DFT results

Pb5CdS6 (P-3m1) by SevenNet-l3i5 (machine-learned potential) => lowest zone-centre optic mode frequency (negative when imaginary) 24.16 cm⁻¹
NbSn<sub>2</sub>PtS<sub>8</sub> (P2/m) by rVV10 => B<sub>0</sub> 39 GPa